Calculated properties

formula & space group & system & lab value & functional & remark & result \\
\hline
orthorhombic Al2LaPt3 & Cmcm, #63 & (110) surface, thickness t = 6.3 Å & - & SCAN+rVV10 & doubtful: it includes the strain energy of another functional's geometry & specific surface energy 1.81 J/m² \\
C14 Be2W & - & Cr substitutional on W (CrW), 1-in-12 replacement & - & r2SCAN & - & average DOS within approximately ±0.4 eV of the Fermi level 0.231 states/eV per atom \\
monoclinic SSc6SeTe & Cm, #8 & - & - & PET-MAD-S 1.6 (machine-learned potential) & - & Voigt–Reuss–Hill shear modulus 39.14 GPa; Young's modulus (Voigt–Reuss–Hill average) 99.19 GPa; highest Γ-point phonon frequency of the simulation cell 289.9 cm-1; energy relative to the composition-weighted average of Sc6Te2Se and Sc6S2Se in their C2/m forms 9.406 meV/atom; Hill-averaged Poisson ratio 0.267; polycrystalline longitudinal elastic wave velocity v_l 5.284 km/s \\
tetragonal Br2I4PtRb2 & I4/mmm, #139 & Se substitutional on Br (SeBr), 1-in-8 replacement & - & PBEsol & - & substitution energy 1.78 eV \\
Ta7Ni6 & R-3m & (10-11) surface, 4.2 Å film & - & PBEsol & - & specific surface energy 3.02 J/m² \\
orthorhombic N7Sc4Y3 & Immm, #71 & neutral vacant Y site (VY) (site 2 of 2), 28-atom simulation cell & - & rSCAN & doubtful: the moment doesn't fit the electron count, so bands are partly filled on this k-mesh & total spin moment per cell 2.366 Bohr magnetons; maximum site-projected spin moment 0.363 Bohr magnetons \\
tetragonal CaCuO2 & P4/mmm, #123 & F substitutional on O (FO), 1-in-16 replacement & - & HSE06 & - & substitution energy -1.63 eV \\
PtSe2 & - & Cl substitutional on Se (ClSe) in a sheet, doped with 4.17% chlorine & - & r2SCAN & - & work function 4.62 eV \\
orthorhombic Al6Mn & - & Ni substitutional on Mn (NiMn), 1-in-4 replacement & - & r2SCAN & doubtful: the average over energy may be far from the value at the Fermi level itself, and can even change the other way & average DOS within approximately ±0.4 eV of the Fermi level 0.298 states/eV per atom \\
tetragonal CoIr2Nb & P4/mmm, #123 & Fe substitutional on Co (FeCo), 1-in-8 replacement & - & PBEsol+DMFT & - & largest local d moment surviving at long times in the paramagnet 0.718 Bohr magnetons; instantaneous d-shell moment (maximum over sites) 1.903 Bohr magnetons \\
tetragonal Co5MnPt4 & P4/m, #83 & - & - & LDA & - & net magnetization 1.20 μB per atom \\
HfFeP & Pnma & (100) surface, 12.4 Å film & - & MS-PBEl & - & average DOS within approximately ±0.2 eV of the Fermi level 0.680 states/eV per atom \\
ceria (CeO2) & Fm-3m & - & formation enthalpy = -1088.7 kJ/mol, or -3.7612 eV/atom (298 K) & HSE06 & - & E_f -3.69 eV/atom \\
Ni5Al & - & (010) film, about 11 Å thick ({110} on the underlying cubic axes) & - & r2SCAN & - & net magnetization 0.38 μB per atom \\
orthorhombic CaTiO3 & Pnma & Co substituting for Ca, 1 in 8 & - & r2SCAN & doubtful: it includes the strain energy of another functional's geometry & substitution energy 5.52 eV \\
monoclinic RuSe8Ta3 & Cm, #8 & As substitutional on Se (AsSe) (site 2 of 4), 1-in-16 replacement & - & r2SCAN & doubtful: it includes the strain energy of another functional's geometry & substitution energy 1.64 eV \\
Sc3Cu3SiGe2 & P-62m & (10-10) surface, 5.6 Å film & - & PBEsol & - & specific surface energy 1.91 J/m² \\
half-Heusler GePtTi & - & Rh substitutional on Ge (RhGe), 1-in-8 replacement & - & optB88-vdW & doubtful & total spin moment per cell 0.334 Bohr magnetons; maximum site-projected spin moment 0.151 Bohr magnetons \\
tetragonal Hf2MgPd9 & P4/mmm, #123 & neutral vacant Pd site (VPd) (site 2 of 4), 24-atom supercell, referenced to the pure elements & - & HSE06 & doubtful: it includes the strain energy of another functional's geometry & energy of formation 2.24 eV \\
tetragonal Ge2TaTi2Zr & P4mm, #99 & - & - & PBEsol & - & compression modulus 158 GPa \\
rhombohedral NSc2 & R-3m, #166 & (11-20) surface, thickness t = 4.8 Å & - & PBEsol & - & work function 3.03 eV \\
rhombohedral BiInMn2O6 & R3, #146 & Sn substitutional on Bi (SnBi), 1-in-4 replacement & - & r2SCAN & - & a 5.398 Å; cell parameter along the c axis 13.99 Å; average nearest-neighbor distance at the 6-coordinate dopant site 2.121 Å; change in average atomic volume 0.195 % \\
monoclinic Ge2PdPt7Si6 & Pm, #6 & - & - & optB88-vdW & - & average DOS within approximately ±0.4 eV of the Fermi level 0.268 states/eV per atom \\
SrMg2Rh2 & I4/mmm & neutral Rh vacancy, 25-atom cell & - & PBEsol & - & average DOS within approximately ±0.4 eV of the Fermi level 0.460 states/eV per atom \\
TiMn2Sb & Fm-3m & neutral Mn vacancy, 32-atom cell, from the pure elements & - & r2SCAN+rVV10 & doubtful & energy of formation 0.16 eV \\
2H-NbS2 & P63/mmc & W substituting for Nb, 1 in 8 & - & r2SCAN+D3(BJ) & doubtful: the cells may differ in a second way, such as a distortion that only some of them made, so their differences needn't come from the stated change & average DOS within approximately ±0.4 eV of the Fermi level 0.579 states/eV per atom \\
monoclinic FeSSe & P21/c, #14 & (010) surface, thickness t = 13.8 Å & - & r2SCAN+rVV10 & - & specific surface energy 1.49 J/m² \\
L12 TiPt3 & Pm-3m & Bi substituting for Pt, 1 in 24 & - & MS-PBEl & - & average DOS within approximately ±0.4 eV of the Fermi level 0.772 states/eV per atom \\
monoclinic Pb3SeSn3Te5 & P2/m, #10 & (110) surface, thickness t = 7.7 Å & - & HISS & - & CBM depth below vacuum 4.09 eV \\
trigonal N3Ta2W & P3, #143 & - & - & r2SCAN & - & a 5.171 Å; cell parameter along the c axis 2.899 Å \\
orthorhombic Al7AuLa2 & C222, #21 & - & - & AM05 & - & average DOS within approximately ±0.4 eV of the Fermi level 0.356 states/eV per atom \\
Fe3Ni3Pd2 & Cmmm & - & - & optPBE-vdW & - & net magnetization 1.36 μB per atom \\